formula & space group & case & functional & remark & result \\
\hline
YZrB4 & P6/mmm & (11-20) surface, 9.6 Å film & PET-MAD-S 1.6 (machine-learned potential) & - & surface energy 2.71 J m-2 \\
PdBaGeSi₂ & I4mm, tetragonal & - & DFT-r2SCAN & - & ΔH_f -0.52 eV per atom \\
intermetallic MoPd₂(0001) & R-3m, rhombohedral & film 6.7 angstroms in thickness & DFT-r2SCAN & - & surface energy 1.18 J m-2 \\
intermetallic Nb₄W₃ & P1, triclinic & neutral Nb vacancy (V_{Nb}) (site 2 of 4), cell size N_atoms = 35 & DFT-r2SCAN & - & density of states within about 0.4 eV of the Fermi energy 0.802 states/eV per atom \\
TlO₄Br(001) & Pnma, orthorhombic & film 11.4 angstroms in thickness & DFT-HSE06 & - & conduction band minimum below the vacuum level 3.60 eV \\
potassium gold telluride (KAuTe) & P6₃/mmc, hexagonal & Sb atom occupying a Te lattice site (Sb_{Te}), 1/8 substitution & DFT-PBEsol & doubtful & net μ_spin per cell 0.326 Bohr magnetons; largest atomic spin magnetic moment 0.025 Bohr magnetons \\
yttrium iridium gallium silicide (Y₂Ir₃GaSi₄) & C222, orthorhombic & Sn atom occupying a Si lattice site (Sn_{Si}) (site 3 of 3), 1/12 substitution & DFT-PBEsol & - & substitutional energy 0.80 eV \\
Bi2Ge2O7 & C2/m & - & G0W0+BSE & - & refractive index n at 589 nm with electron-hole interaction 2.219 \\
In6GaBi & P4/mmm & - & GAM & - & power reflection coefficient at 589 nm 91.06 %; real part of the complex refractive index at 589 nm 1.056; k at 589 nm 6.560; real part of the complex refractive index at 193 nm 0.089; k at 193 nm 1.910 \\
rhombohedral BiAlO3 & R3c & - & DSH & - & calculated largest E_g near the Fermi energy 4.487 eV; calculated E_gap (HOMO-LUMO) 4.487 eV \\
intermetallic Mg₃Ru & I4/mmm, tetragonal & - & DFT-PBEsol & - & density of states within about 0.4 eV of the Fermi energy 0.562 states/eV per atom \\
intermetallic FeCo₈Ni₃(10-10) & P-31m, trigonal & film 11.1 angstroms in thickness & DFT-PBEsol & - & calculated band gap 0.00 eV \\